Q: What does r2SCAN with semicore states give for an O atom (bonded to 3 Ga at 1.84 to 1.87 Å) in Ga$_{2}$O$_{3}$ with an amorphous structure (defect-free quenched configuration #6) (remark: such values missed their lab check; a learned potential made the glass)?
A: The ¹⁷O NMR quadrupolar coupling parameter C_Q is 5.04 MHz.

Q: What does TASK on r2SCAN geometries give for Al-site-doped AlSb (F-43m) with 2.7×10²⁰ Zn atoms per cm³ (1.56% of that sublattice) (periodically arranged neutral impurities, cell dimensions from r2SCAN+rVV10 for the undoped crystal, no spin-orbit interaction) (remark: the same calculation in HSE06 missed its lab check)?
A: The hole optical effective mass is 0.409 m_0 and the intraband plasma frequency is 0.950 eV.

Task: estimate the r2SCAN on HSE06 geometries result for the vacancy-tungsten pair (v$_{Hf}$–W$_{Hf}$) in monoclinic hafnium oxide [P2$_{1}$/c] (charge -3, spin 1/2, about C1 symmetry, nucleus: O with 3 Hf at 2.08 to 2.27 Å and 1 W at 2.31 Å, 2.31 Å from the atom with the most spin) (remark: in a test radical the isotropic part was over 25% off the all-electron value).
Answer: a$_{iso}$(¹⁷O) -6.38 MHz and ¹⁷O dipolar hyperfine coupling T (A∥ = a$_{iso}$ + 2T) -3.02 MHz

Q: What does harmonic transition-state theory on optB88-vdW//rev-vdW-DF2 give for the reaction N2H4* → 2 NH2* on Ir(111) precovered with 2.9 PF3 per nm² (1.03 nm² cell) (remark: the same calculation in rev-vdW-DF2 missed its lab check on clean surfaces' barriers; the barrier may be too low, as DFT didn't follow the whole path; any barrier to entering the layer is left out)?
A: The log₁₀ of the reaction probability per gas-surface collision at 300 °C, without blocking by the layer is 0.0.

Q: What does HSE06 on r2SCAN geometries give for an In atom (neighbours O at 2.08, 2.14, 2.15 and 2.18 Å; H at 1.87 Å; nearest metal In at 3.10 Å; 1.87 Å from the defect) at an O vacancy holding two H (charge 0; as two H on metals; the missing O was bonded to 2 In and 2 Zn; nearest metals In at 2.1 Å, Zn at 2.2 Å, Zn at 2.4 Å, In at 2.8 Å and Zn at 3.0 Å) in In-Zn-O in the amorphous phase (In:Zn at. ratio 1:2) (remark: such values missed their lab check, which had only other elements; a learned potential made the glass; includes a lasting rearrangement of the glass)?
A: The ¹¹⁵In NQCC (C_Q) is 277 MHz and the asymmetry parameter η of the electric field gradient tensor is 0.21.

Task: estimate the harmonic transition-state theory on rev-vdW-DF2 result for dissociation of adsorbed Si$_{3}$H$_{8}$ into adsorbed SiH$_{3}$SiH$_{2}$SiH$_{2}$ and adsorbed H on Ni-terminated δ-Ni$_{2}$Si(100), axes ordered b < a < c, at a PF$_{3}$ precoverage of 2.9 nm⁻² (lateral cell area: 1.05 nm²) (remark: this method missed its lab check on clean surfaces' barriers; the layer rearranges into a higher form than its reference, and a lower one may exist; an adsorbate has partly split; it may split as it lands).
Answer: log10(k$_{1}$/s⁻¹), forward step, T = 200 °C 12.7, log10(k$_{1}$/s⁻¹), forward step, T = 300 °C 12.8 and log10(k$_{1}$/s⁻¹), forward step, T = 400 °C 12.9

Q: What does HSE06 give for Ir on Y's site in cubic Y2O3 [Ia-3] (on the 8a site with 6 O neighbours at a mean 2.28 Å) (remark: spin-orbit coupling matters here, and is left out; less sure for a partly filled d or f shell; the host's gap may be too narrow)?
A: The transition level ε(+3/+2) measured from the VBM is 0.82 eV and the transition level ε(+2/+1) measured down from the CBM is 4.01 eV.

Q: What does r²SCAN give for the 20 O atoms (those within 4 Å of the defect) at an O vacancy holding two H (charge 0; as two H on metals; the missing O was bonded to 2 In and 1 Ga; nearest metals Ga at 1.9 Å, Ga at 2.7 Å, In at 2.9 Å, Ga at 3.2 Å and In at 3.3 Å) in In-Ga-O in the amorphous phase (In:Ga at. ratio 1:2) (remark: not checked against measurements; a learned potential made the glass)?
A: The average defect-induced change in the initial-state O 1s binding energy of the same atoms is -0.21 eV.

Q: What does LAK on r2SCAN geometries give for an O atom (bonded to 3 In and 1 Ga; to 2 In and 1 Ga without the defect; 2.68 Å from the defect) at interstitial H (charge -1; as H on metal; nearest metals In at 1.7 Å, Ga at 2.6 Å, In at 2.8 Å, In at 3.0 Å and In at 3.4 Å) in amorphous In-Ga oxide (In:Ga = 2:1) (remark: such values missed their lab check; a learned potential made the glass; usually not the lowest form at this charge; includes a lasting rearrangement of the glass)?
A: The ¹⁷O NMR quadrupolar coupling parameter C_Q is 3.72 MHz.

Task: estimate the r2SCAN+rVV10 result for polar orthorhombic Hf$_{0.5}$Zr$_{0.5}$O$_{2}$ (No. 29) with 3.12% of the anions replaced by N and 1.56% of the O sites vacant to balance charge ((001) film, 0% biaxial strain, Hf$_{16}$Zr$_{16}$O$_{61}$N$_{2}$ SQS cell, homogeneous polarization switching via the tetragonal phase) (remark: this method missed its lab check; the tetragonal structure is distorted; real films switch at far lower fields).
Answer: E$_{c}$,int from the path's maximum slope, forward direction 13.6 MV/cm and intrinsic E$_{c}$ from the steepest slope of the path (backward) 10.4 MV/cm

Task: estimate the PBEsol ΔSCF on HSE06+D3(BJ) geometries result for an O atom (bonded to 3 Hf at 2.03 to 2.24 Å; 2.1 Å from the defect's centre; 1.3 Å into the amorphous HfO2 from the interface) at an O vacancy (charge 0; 1.5 Å into the amorphous HfO2 from the interface) in a stack of amorphous HfO2 on monolayer WSe2 (remark: atoms' shifts narrowly missed their lab check; one small model of the interface).
Answer: change in the same atom's O 1s binding energy on introducing the defect 0.56 eV, O 1s core-level shift in the initial-state approximation, with respect to the same atom in the absence of the defect 0.81 eV and screening part of the defect-induced O 1s core-level shift (same atom, with vs. without the defect) -0.25 eV

Task: estimate the rev-vdW-DF2 result for Cl on Se's site beside a vacancy of Se in the same plane in free-standing monolayer 2H-MoSe2 (remark: not checked against measurements).
Answer: formation energy of the neutral defect relative to gas-phase Cl$_{2}$ and solid Se 2.92 eV

Q: What does RPBE on r2SCAN geometries give for the recoil ejection of F from the surface of initially bare cubic TaN(100), then modified (N replaced by 3 F: 2.6 per nm²) (0.77 nm² slab at 0 K, outermost F launched along the outward normal, 1 bond to substrate Ta) (remark: not checked against measurements)?
A: The neutral F removal energy at frozen geometry is 5.76 eV.

Q: What does r2SCAN on HSE06 geometries give for the fluorine-manganese pair (F$_{i}$–Mn$_{Ga}$) in wurtzite gallium nitride [P6$_{3}$mc] (charge 0, spin 3/2, about Cs symmetry, nucleus: Ga with 4 N at 1.95 to 2.05 Å and 1 F at 2.04 Å, 3.15 Å from the atom with the most spin, mean of 2 alike)?
A: The ⁶⁹Ga quadrupolar coupling constant C$_{Q}$ is 12.6 MHz and the spin-up minus spin-down electron count in the atom's Voronoi cell is 0.008 electrons.

Q: What does DD-RSH-CAM give for a vanadium atom occupying a gallium lattice site in gallium aluminum phosphide GaAl$_{3}$P$_{4}$ [P-43m] (chemically ordered alloy) (remark: this method missed its lab check on levels)?
A: The zero-phonon line energy E$_{ZPL}$ for capture of a hole by the defect with charge -1 is 1.84 eV, the reorganisation energy λ for hole capture by a centre of charge -1 is 0.23 eV, the ⟨ħω⟩ (h⁺ capture, initial q = -1) is 42 meV, the lower bound on the electron–phonon coupling strength (Huang–Rhys S) for hole capture at defect charge -1 is 5.6, the classical barrier ΔE$_{b}$ for non-radiative hole capture in the -1 charge state is 2.76 eV and the PL peak position for radiative hole capture by the -1 charge state is 1.61 eV.

Q: What does HSE06 on r2SCAN geometries give for an O atom (bonded to 1 Ga and 3 Zn; 3.13 Å from the defect) at an O vacancy holding two H (charge +2; as one H on metal and a hydroxyl; the missing O was bonded to 2 Ga and 1 Zn; nearest metals Ga at 1.7 Å, Ga at 1.9 Å, Zn at 2.3 Å, Zn at 2.7 Å and Ga at 3.4 Å) in amorphous Ga-Zn oxide (Ga:Zn = 1:1) (remark: such values missed their lab check; a learned potential made the glass)?
A: The ¹⁷O NMR quadrupolar coupling parameter C_Q is 1.97 MHz.